Computed values

formula  symmetry  system  method  remark  result
Ag2Au3Sn  C2, no. 5  -  r2SCAN  -  heat of formation -0.04 eV atom⁻¹
delafossite silver indium oxide  -  Mn at the In position (Mn_In), on 1 of 7 sublattice sites  HSE06  -  substitution energy -0.33 eV
ordered Cd0.6Zn0.4S0.4Te0.6  R3m, no. 160  (11-20) slab, 4.3 Å thick layer  HSE06  -  electron affinity (EA) 3.10 eV
W3CrCN3  P3m1, no. 156  neutral H interstitial (H_i), 32-atom host supercell  PBEsol+DMFT  -  largest paramagnetic-state d-shell local moment at long times 0.637 Bohr magnetons; largest instantaneous d-electron local moment 2.086 Bohr magnetons
In3GaP2Sb2  Amm2  -  r2SCAN  -  elastic-constant Debye temperature TD 256.7 K
TaMo  I4/mmm, no. 139  (110) slab, 8.0 Å thick layer  PBEsol  -  γ_surf 3.51 J m-2
Sc2RhGa8  Cmmm, no. 65  neutral vacancy on the Ga sublattice (V_Ga) (site 3 of 3), relative to the pure elements, supercell of 33 atoms  r2SCAN  -  defect formation energy 1.20 eV
Sc3Rh2  P-3m1, no. 164  -  OFR2  doubtful: it includes the strain energy of another functional's geometry  heat of formation -0.75 eV atom⁻¹
Zr4GaGe7  C2  Ti substituting for Zr (next to 10 Ge), 1 in 16  r2SCAN  -  DOS near EF (about ±0.4 eV) 0.230 states/eV per atom
Sc3TaNb2C6  C2/m, no. 12  -  PBEsol  -  softest optical mode frequency at q = 0 (negative if unstable) 164.3 cm⁻¹
Ca2Ni2Zn  Immm, no. 71  (100) slab, 6.1 Å thick layer  r2SCAN  -  workfunction 3.25 eV
Sr3ZnTa2O9 (strontium zinc tantalate)  P-3m1, no. 164  -  PBEsol  -  heat of formation -2.90 eV atom⁻¹
Cr (elemental chromium)  Im-3m, no. 229  neutral O interstitial (O_i), relative to the pure elements, supercell of 32 atoms  PBEsol  -  defect formation energy -0.13 eV
TiSnTaS6  Cm  neutral Sn interstitial, 27-atom cell, from the pure elements  r2SCAN  doubtful: it includes the strain energy of another functional's geometry  defect formation energy 1.30 eV
AgNCO  P21/m, no. 11  Cl at the O position (Cl_O), on 1 of 8 sublattice sites  SCAN+rVV10  doubtful: it includes the strain energy of another functional's geometry  substitution energy 0.27 eV
La6C2N  C2/m  -  PBEsol  without LO-TO splitting  highest phonon wavenumber at q = 0 (without LO–TO splitting) 393 cm⁻¹